Calculations on a tetragonal P4mm PbZr₀.₅Ti₀.₅O₃(001) ferroelectric capacitor with Rh(001) electrodes under short-circuit boundary conditions (16 cation planes thick, ending in (Zr,Ti)O2 below and PbO above, ordered alloy, fcc Rh strained to fit the film, single domain, polarized away from the top interface) with PBEsol with a finer k-mesh on r²SCAN+rVV10 geometries (remark: the same calculation in HSE06 missed its lab check; the electrode is strained by up to 6.0%; an interface reacted) yield an E_C − E_F at the interface that the polarisation points away from of 1.01 eV, an n-type Schottky barrier with polarisation pointing towards the interface of 0.59 eV, a hole injection barrier at the electrode from which the polarization points away of 1.38 eV and a depth of the valence-band maximum below the electrode Fermi level (P toward the interface) of 1.80 eV.
With PBEsol with a finer k-mesh on r²SCAN+rVV10 geometries, we obtain for the short-circuited TiN(111)/Pca2_1-Hf₀.₅Zr₀.₅O₂(001)/TiN(111) heterostructure with each electrode terminated by its Ti plane (ordered-alloy film 8 cation planes thick, rock-salt TiN strained to match it, abrupt single-domain model, polarization from the cubic fluorite reference, top interface with Mo taking the metal sites of the electrode's first plane, P pointing away from the top interface) (remark: the same calculation in HSE06 missed its lab check; the film became distorted at an interface) an E_C − E_F at the interface that the polarisation points away from of 1.15 eV, an n-type Schottky barrier with polarisation pointing towards the interface of 0.31 eV, a hole injection barrier at the electrode from which the polarization points away of 2.85 eV and a depth of the valence-band maximum below the electrode Fermi level (P toward the interface) of 3.69 eV.
Calculations on a wurtzite Zn₀.₆₇Mg₀.₃₃O(0001) thin-film capacitor with its top and bottom Mo(110) electrodes shorted together (8 ML (cation planes), zigzag-chain ordering of the minority cation, bcc Mo coherently strained to the film, one domain) with r²SCAN+rVV10 (remark: the same calculation in HSE06 missed its lab check; the electrode is strained by up to 5.3%; an interface reacted; carriers spilled into the film in r2SCAN+rVV10, so barriers and fields reflect a pinned band edge, not the interface) yield an E_C − E_F at the interface that the polarisation points away from of -0.64 eV, an n-type Schottky barrier with polarisation pointing towards the interface of -0.01 eV, a hole injection barrier at the electrode from which the polarization points away of 2.78 eV and a depth of the valence-band maximum below the electrode Fermi level (P toward the interface) of 2.15 eV.
Calculations on a short-circuited TiC(001)/BaTiO₃(001)/TiC(001) heterostructure with BaTiO₃ in the tetragonal P4mm phase (17 cation monolayers (ML), BaO termination, rock-salt TiC lattice-matched to the film by strain, ideal abrupt interfaces, one domain) with PBEsol in Quantum ESPRESSO on r²SCAN+rVV10 geometries (remark: the same calculation in HSE06 missed its lab check; the electrode is strained by up to 8.2%; carriers spilled into the film in r2SCAN+rVV10, so barriers and fields reflect a pinned band edge, not the interface) yield an E_C − E_F at the interface that the polarisation points away from of -0.21 eV, an n-type Schottky barrier with polarisation pointing towards the interface of 0.01 eV, a hole injection barrier at the electrode from which the polarization points away of 2.04 eV and a depth of the valence-band maximum below the electrode Fermi level (P toward the interface) of 1.82 eV.
Calculations on a tetragonal P4mm PbZr₀.₅Ti₀.₅O₃(001) ferroelectric capacitor with Ni(001) electrodes under short-circuit boundary conditions (thickness 17 cation planes, (Zr,Ti)O₂ terminal planes, ordered Zr/Ti alloy, electrode fcc Ni matched to the film lattice, ideal abrupt monodomain model) with PBEsol with a finer k-mesh on r²SCAN+rVV10 geometries (remark: the same calculation in HSE06 missed its lab check; carriers spilled into the film in r2SCAN+rVV10, so barriers and fields reflect a pinned band edge, not the interface) yield an E_C − E_F at the interface that the polarisation points away from of 1.25 eV, an n-type Schottky barrier with polarisation pointing towards the interface of -0.14 eV, a hole injection barrier at the electrode from which the polarization points away of 1.17 eV and a depth of the valence-band maximum below the electrode Fermi level (P toward the interface) of 2.56 eV.
Calculations on a wurtzite Al₀.₆₇Sc₀.₃₃N(0001) thin-film capacitor with its top and bottom Mo(110) electrodes shorted together (8 cation planes thick, ordered alloy with zigzag chains of the rarer cation, bcc Mo strained to fit the film, abrupt single-domain model, with Pt in place of the metal of the electrode's first plane at its top interface, polarized toward the top interface) with PBEsol on r²SCAN+rVV10 geometries (remark: the same calculation in HSE06 missed its lab check; an electrode reconstructed) yield an E_C − E_F at the interface that the polarisation points away from of 0.80 eV, an n-type Schottky barrier with polarisation pointing towards the interface of 1.35 eV, a hole injection barrier at the electrode from which the polarization points away of 2.07 eV and a depth of the valence-band maximum below the electrode Fermi level (P toward the interface) of 1.53 eV.
With PBEsol with a finer k-mesh on r²SCAN+rVV10 geometries, we obtain for a zero-bias MIM junction of FE Hf₀.₅Zr₀.₅O₂(001) (Pca2_1) with Mo(110) on both sides (8 cation planes, ordered alloy film, bcc Mo strained in-plane to the film, monodomain with abrupt interfaces, P from cubic fluorite, top electrode's first atomic layer swapped entirely for Al, down-polarized (away from the top interface)) (remark: the same calculation in HSE06 missed its lab check; an electrode reconstructed) an E_C − E_F at the interface that the polarisation points away from of 1.07 eV, an n-type Schottky barrier with polarisation pointing towards the interface of 1.25 eV, a hole injection barrier at the electrode from which the polarization points away of 2.97 eV and a depth of the valence-band maximum below the electrode Fermi level (P toward the interface) of 2.78 eV.
With HSE06 band edges on the r²SCAN+rVV10 line-up, we obtain for a wurtzite Al₀.₈₆Sc₀.₁₄N(0001) capacitor with N-terminated WN(0001) electrodes under short-circuit boundary conditions (thickness 8 cation layers, zigzag-chain ordering of the minority cation, WN in the NiAs structure strained to the film's in-plane lattice, single domain, abrupt interfaces) (remark: this method missed its lab check; an electrode reconstructed) an E_C − E_F at the interface that the polarisation points away from of 3.34 eV, an n-type Schottky barrier with polarisation pointing towards the interface of 3.67 eV, a hole injection barrier at the electrode from which the polarization points away of 1.52 eV and a depth of the valence-band maximum below the electrode Fermi level (P toward the interface) of 1.19 eV.
With RPBE on r²SCAN+rVV10 geometries, we obtain for a polar orthorhombic Hf₀.₅Zr₀.₅O₂(111) thin film (space group Pca2_1) with platinum (111) top and bottom electrodes shorted together (6 cation planes thick, ordered alloy, fcc Pt strained to fit the film, abrupt single-domain model, polarization counted from cubic fluorite, with 1/2 O added for each outermost cation at its top interface, polarized toward the top interface) (remark: the same calculation in HSE06 missed its lab check; an electrode reconstructed; the film became distorted at an interface) an E_C − E_F at the interface that the polarisation points away from of 2.39 eV, an n-type Schottky barrier with polarisation pointing towards the interface of 3.25 eV, a hole injection barrier at the electrode from which the polarization points away of 1.80 eV and a depth of the valence-band maximum below the electrode Fermi level (P toward the interface) of 0.94 eV.
Calculations on a shorted capacitor of polar (Pca21) ZrO2 (001) on Ti-ended TiN(111) and under Mo(110) (8 cation planes thick, rock-salt TiN and bcc Mo strained to fit the film, abrupt single-domain model, polarization counted from cubic fluorite, polarized away from the top interface) with PBEsol with a finer k-mesh on r²SCAN+rVV10 geometries (remark: the same calculation in HSE06 missed its lab check; a band edge is near the Fermi level in r2SCAN+rVV10, so carriers may spill into the film; electrons in the film probably pin an interface's barrier) yield an E_C − E_F at the interface that the polarisation points away from of 1.13 eV, an n-type Schottky barrier with polarisation pointing towards the interface of 0.21 eV, a hole injection barrier at the electrode from which the polarization points away of 2.73 eV and a depth of the valence-band maximum below the electrode Fermi level (P toward the interface) of 3.66 eV.
Calculations on a shorted capacitor of polar (Pca21) ZrO2 (001) between Ti-ended TiN(111) electrodes (8 cation planes thick, rock-salt TiN strained to fit the film, abrupt single-domain model, polarization counted from cubic fluorite, with 1/2 O removed and 1/2 F added for each outermost cation at its top interface, polarized toward the top interface) with r²SCAN+rVV10 (remark: the same calculation in HSE06 missed its lab check) yield an E_C − E_F at the interface that the polarisation points away from of 0.87 eV, an n-type Schottky barrier with polarisation pointing towards the interface of 0.68 eV, a hole injection barrier at the electrode from which the polarization points away of 3.56 eV and a depth of the valence-band maximum below the electrode Fermi level (P toward the interface) of 3.76 eV.
Calculations on a wurtzite Al₀.₆₇Sc₀.₃₃N(0001) thin-film capacitor with its top and bottom Pt(111) electrodes shorted together (8 cation planes, ordered alloy with zigzag minority-cation chains, fcc Pt in-plane strained to the film, abrupt interfaces and one domain, metal atoms of the top electrode's first plane replaced by Ti, polarization pointing into the film from the top interface) with PBEsol with a finer k-mesh on r²SCAN+rVV10 geometries (remark: the same calculation in HSE06 missed its lab check; an electrode reconstructed) yield an E_C − E_F at the interface that the polarisation points away from of 0.43 eV, an n-type Schottky barrier with polarisation pointing towards the interface of 1.95 eV, a hole injection barrier at the electrode from which the polarization points away of 2.50 eV and a depth of the valence-band maximum below the electrode Fermi level (P toward the interface) of 0.98 eV.
Calculations on a shorted capacitor of polar (Pca21) Hf0.5Zr0.5O2 (001) between Ag(110) electrodes (8 cation planes thick, ordered alloy, fcc Ag strained to fit the film, abrupt single-domain model, polarization counted from cubic fluorite) with RPBE on r²SCAN+rVV10 geometries (remark: the same calculation in HSE06 missed its lab check; the electrode is strained by up to 6.8%; an electrode reconstructed) yield an E_C − E_F at the interface that the polarisation points away from of 2.50 eV, an n-type Schottky barrier with polarisation pointing towards the interface of 2.02 eV, a hole injection barrier at the electrode from which the polarization points away of 1.69 eV and a depth of the valence-band maximum below the electrode Fermi level (P toward the interface) of 2.16 eV.
With LDA on r²SCAN+rVV10 geometries, we obtain for a (001)-oriented ferroelectric KNbO₃ film (P4mm) sandwiched between short-circuited iridium-terminated IrAl(001) electrodes (16 cation planes thick, ending in NbO2 below and KO above, CsCl-type IrAl strained to fit the film, abrupt single-domain model, polarized toward the top interface, reached by spontaneous reversal from the opposite polarity) (remark: the same calculation in HSE06 missed its lab check; the electrode is strained by up to 6.1%; sensitive to the k-mesh; carriers spilled into the film in r2SCAN+rVV10, so barriers and fields reflect a pinned band edge, not the interface) an E_C − E_F at the interface that the polarisation points away from of 0.02 eV, an n-type Schottky barrier with polarisation pointing towards the interface of -0.32 eV, a hole injection barrier at the electrode from which the polarization points away of 1.50 eV and a depth of the valence-band maximum below the electrode Fermi level (P toward the interface) of 1.84 eV.
Calculations on a zero-bias MIM junction of FE HfO₂(001) (Pca2_1) with Mo(110) on both sides (8 cation planes thick, bcc Mo strained to fit the film, abrupt single-domain model, polarization counted from cubic fluorite, with 1 O removed for each outermost cation at its top interface, polarized away from the top interface) with PBEsol with a finer k-mesh on r²SCAN+rVV10 geometries (remark: the same calculation in HSE06 missed its lab check) yield an E_C − E_F at the interface that the polarisation points away from of 1.43 eV, an n-type Schottky barrier with polarisation pointing towards the interface of 2.10 eV, a hole injection barrier at the electrode from which the polarization points away of 3.00 eV and a depth of the valence-band maximum below the electrode Fermi level (P toward the interface) of 2.32 eV.
With spin-polarized r²SCAN+rVV10 on geometries relaxed without spin, we obtain for the short-circuited TiN(111)/Pca2_1-HfO₂(001)/TiN(111) heterostructure with each electrode terminated by its Ti plane (8 cation planes thick, rock-salt TiN strained to fit the film, abrupt single-domain model, polarization counted from cubic fluorite, with 1/2 O added and 1/2 H added for each outermost cation at its top interface, polarized toward the top interface) (remark: the same calculation in HSE06 missed its lab check) an E_C − E_F at the interface that the polarisation points away from of 1.07 eV, an n-type Schottky barrier with polarisation pointing towards the interface of 1.11 eV, a hole injection barrier at the electrode from which the polarization points away of 3.90 eV and a depth of the valence-band maximum below the electrode Fermi level (P toward the interface) of 3.86 eV.